DFT results

Q: What does r2SCAN+rVV10 give for the reaction O-Hf(NEtMe)3* + NH3 → O-Hf(NH2)(NEtMe)2* + HNEtMe (co-reactant's ligand exchange; following O-H* + Hf(NEtMe)4 → O-Hf(NEtMe)3* + HNEtMe; the grafted Hf is bonded to one O and one OH of the surface) on α-cristobalite SiO2(101) terminated by 4.9 non-geminal single silanol groups per nm² (surface supercell of 1.63 nm²) (remark: not checked against measurements)?
A: The adsorption energy before reaction (negative if bound) is -0.79 eV and the reaction energy (from the separated reactants to the separated products, at the best site found) is -0.06 eV.

Q: What does HSE06-D3(BJ)//r2SCAN+rVV10 give for the etch step (*Si)2(*SiCl)Si• + CH3Cl(g) → (*Si)2(*SiCl)SiCl + CH3(g) (the dangling bond taking Cl from CH3Cl) on Si(100)-(2×1):Cl with one Cl on each dimer atom (cell area 1.18 nm²) (remark: not checked against measurements)?
A: The adsorption energy before reaction (negative if bound) is -0.31 eV, the reaction energy (from the separated reactants to the separated products) is -0.42 eV, the reaction energy (from the separated reactants to the adsorbed products, before desorption) is -0.55 eV and the desorption energy of the gaseous product is 0.12 eV.

Q: What does ωB97M-V//r2SCAN+rVV10 give for the reaction O-H* + GaEt3 → O-GaEt2* + C2H6 (first ligand exchange) on hydroxylated m-HfO2(-111) (2.3 terminal OH nm⁻², 2.3 bridging OH nm⁻²) (surface supercell of 1.31 nm²) (remark: not checked against measurements)?
A: The adsorption energy before reaction (negative if bound) is -1.63 eV and the reaction energy (from the separated reactants to the separated products, at the best site found) is -2.51 eV.

Task: estimate the ωB97M-V//r2SCAN+rVV10 with a CCSD(T) cluster correction result for the reaction P(SiH3)3(g) + Cl* → P(SiH3)2* + SiH3Cl(g) (exchange with a surface group; the two bonds swap partners) at a surface Ge atom on Ge(001)-(2×1):Cl (surface supercell of 2.56 nm²) (remark: not checked against measurements).
Answer: adsorption energy before reaction (negative if bound) -0.48 eV, reaction energy (from the separated reactants to the separated products) -0.64 eV, reaction energy (from the separated reactants to the adsorbed products, before desorption) -0.86 eV and desorption energy of the gaseous product 0.22 eV

Task: estimate the HSE06-D3(BJ)//r2SCAN+rVV10 result for the reaction PH3(g) → PH2* + H* (dissociative adsorption; PH2 goes to the Si atom and H to the Ge atom) at two neighbouring rebonded atoms at a step's foot (bare Si and bare Ge) on otherwise H-covered Si(001)-2×1 with rebonded SB steps (4.73 nm² cell) (remark: not checked against measurements).
Answer: adsorption energy before reaction (negative if bound) -1.32 eV and reaction energy (from the separated reactants to the product) -2.38 eV

Task: estimate the ωB97M-V//r2SCAN+rVV10 result for the reaction O-H* + Hf(NMe2)4 → O-Hf(NMe2)3* + HNMe2 (first ligand exchange) on hydroxylated hexagonal La2O3(0001) with a surface OH concentration of 10.0 × 10¹⁴ cm⁻² (surface supercell of 1.20 nm²) (remark: not checked against measurements).
Answer: adsorption energy before reaction (negative if bound) -2.15 eV, reaction energy (from the separated reactants to the separated products) -1.41 eV, reaction energy (from the separated reactants to the separated products, at the best site found) -2.54 eV, reaction energy (from the separated reactants to the adsorbed products, before desorption) -2.08 eV and desorption energy of the gaseous product 0.67 eV

Q: What does RPBE//r2SCAN+rVV10 give for the reaction GaH(g) + H* → GaH2* (insertion in a surface bond) at a surface Ga atom on GaN (0001) face covered with adsorbed hydrogen (0.75 ML H coverage, 1.05 nm² surface cell) (remark: not checked against measurements)?
A: The adsorption energy before reaction (negative if bound) is -1.90 eV and the reaction energy (from the separated reactants to the product) is -1.63 eV.